Simulation summary

Na2Pb2S3 (R-3m) was studied in r²SCAN+rVV10, where its theoretical density equals 5.12 g/cm3, its energy of cohesion equals 3.25 eV per atom and its Fermi-level density of states equals 0.574 per eV per atom.
Ba2Pt4Si (I-4m2) was studied in DFT-r2SCAN, where its theoretical density equals 10.30 g/cm3, its energy of cohesion equals 5.34 eV per atom and its Fermi-level density of states equals 0.29 per eV per atom.
Within r²SCAN+rVV10, RaCa$_2$Bi$_2$ (Cmc2$_1$) is found to have a theoretical density of 6.25 g/cm3, a formation energy with respect to competing phases of 41 meV per atom and an energy of cohesion of 3.29 eV per atom.
Cu$_2$MnAl Heusler alloy was studied in DFT-r2SCAN, where its theoretical density equals 6.74 g/cm3, its energy of cohesion equals 3.88 eV per atom and its Fermi-level density of states equals 0.303 per eV per atom. Experimentally, it has a density of 6.55 g/cm³ (bcc, 298 K).
Within DFT-r2SCAN, EuAuGe (Imm2) is found to have a theoretical density of 10.48 g/cm3, a formation energy with respect to competing phases of -22 meV per atom, an energy of cohesion of 3.97 eV per atom and a Fermi-level density of states of 0.45 per eV per atom.
KBiHf2O6 (R3) was studied in r²SCAN+rVV10, where its theoretical density equals 8.39 g/cm3, its formation energy with respect to competing phases equals -2 meV per atom and its energy of cohesion equals 6.33 eV per atom.
La$_3$HfSb$_5$ (P6$_3$/mcm) was studied in DFT-PBEsol, where its theoretical density equals 8.13 g/cm3 and its Fermi-level density of states equals 0.32 per eV per atom.
Within DFT-r2SCAN, LiCuF4 (P21/c) is found to have a theoretical density of 3.96 g/cm3, a formation energy with respect to competing phases of -16 meV per atom and an energy of cohesion of 3.69 eV per atom.
Within DFT-r2SCAN, Li$_2$Zn$_3$O$_4$ (P$\bar{4}$m2) is found to have a theoretical density of 4.80 g/cm3, a formation energy with respect to competing phases of 27 meV per atom and an energy of cohesion of 3.84 eV per atom.
Ag2HgSI2 (Cmc21) was studied in r²SCAN+rVV10, where its theoretical density equals 6.34 g/cm3, its formation energy with respect to competing phases equals 6 meV per atom and its energy of cohesion equals 2.44 eV per atom. Measurements on Ag2HgSI2 (orthorhombic) find a density of 6.35 g/cm³ (X-ray density).
Within r²SCAN+U, Ag$_2$Mn$_3$O$_8$ (C2) is found to have a theoretical density of 5.71 g/cm3 and a formation energy with respect to competing phases of 33 meV per atom.
Within DFT-PBE, α-MnS (Fm$\bar{3}$m) is found to have a theoretical density of 4.28 g/cm3, a formation energy with respect to competing phases of 123 meV per atom and an energy of cohesion of 4.01 eV per atom. Experimentally, MnS (Fm-3m) has a density of 3990 kg/m³ (298 K) and a cohesive energy of 4.03 eV per atom.